Formula & System & Functional & Remark & Barrier to jump into a neighbouring Ti vacancy [eV] \\
\hline
hafnium in place of an titanium atom in amorphous Ti$_{35}$Al$_{15}$N$_{50}$ & averaged over sites & PBEsol on r²SCAN geometries & not checked against measurements; a learned potential made the glass; some hops don't start from their lowest state; sites were chosen for an easy hop of the host's atom & 0.67 \\
zinc in place of an titanium atom in amorphous TiB$_2$ & averaged over sites & PBEsol on r²SCAN geometries & not checked against measurements; a learned potential made the glass; sites were chosen for an easy hop of the host's atom & 0.69 \\